Calculated properties

With r2SCAN+rVV10, we obtain for the (0001) facet of Ca3As2 (P-3m1) (Ca termination above As, from the bulk band edges) an ionisation energy of 2.95 eV.

Calculations on the (100) facet of SrGa2O4 (Ama2) (SrO termination above GaO, from the bulk band edges) with HSE yield an ionisation energy of 7.05 eV.